1. SnGeSeTe (R3m, No. 160): DFT-PBEsol cell length a 4.174 angstrom, cell length c 20.86 angstrom, D_calc 6.300 g/cm^3, mean NN distance 2.852 angstrom, minimum distance between any two atoms 2.852 angstrom
2. CdHgSSe (R3m), (11-20) surface, 4.2 Å film: PBE+D3 calculated band gap E_g 1.56 eV
3. K2PbSiTe4 (C2/m), (010) surface, 10.5 Å film: WC (remark: doubtful: it includes the strain energy of another functional's geometry) surface formation energy 0.13 J/m2
4. Zn3SeTe2 (P3m1, No. 156), (11-20) surface, film 6.3 angstroms in thickness: RPBE VBM depth below vacuum 5.22 eV
5. CaF2 (I4/mmm), O substituting for F, under -2% of biaxial strain in the (001) plane, 25% O: PBEsol+D3(BJ) M_tot per cell 1 Bohr magnetons, largest local magnetic moment (spin contribution) 0.487 Bohr magnetons
6. LiNO2 (Imm2, No. 44): DFT-PBE static dielectric constant κ 19.1
7. CdCl2 (cadmium chloride) (R-3m, No. 166), 2D form, 3 layers thick: r2SCAN+D3(BJ) (remark: doubtful) harmonic mean of the directional hole effective masses 4.479 m_e
8. zinc-blende GaP (F-43m, No. 216), (110) surface, film 3.9 angstroms in thickness: PET-OMat-S (machine-learned potential) surface formation energy 0.58 J/m2; vs experiment: surface energy = 1.9 J/m² (zinc-blende, (110) face)
9. Bi4SeTe5 (Pm), sheet, 1 layer: PBE0@PBE calculated band gap E_g 2.11 eV
10. Pb2SeS (P4/mmm): DFT-PBEsol volume 27.0 Å³/atom
11. BeZn2S2Te (Imm2, No. 44), (010) surface, film 7.8 angstroms in thickness: LAK VBM depth below vacuum 4.98 eV
12. orthorhombic NiSi (Pnma, No. 62), (001) surface, film 8.4 angstroms in thickness: DFT-PBE mean NN distance 2.278 angstrom, distance between the top and bottom atomic planes of the slab 6.937 angstrom, minimum distance between any two atoms 2.243 angstrom
13. WC-type NbN (P-6m2, No. 187), neutral nitrogen vacancy defect (Vac(N)), 36-atom supercell, Nb-rich conditions: DFT-PBEsol E_form 2.04 eV
14. BaSrSb4O12 (P2/m, No. 10): DFT-PBE cell length a 5.374 angstrom, length of lattice vector b 9.311 angstrom, cell length c 5.676 angstrom
15. intermetallic NiCu5 (C2/m, No. 12), (100) surface, film 6.1 angstroms in thickness: PET-MAD-S 1.6 (machine-learned potential) surface formation energy 1.71 J/m2
16. intermetallic LaCuAl3 (I4mm, No. 107): PBE+D3(BJ) DOS within ~0.2 eV of E_F 0.268 states/eV per atom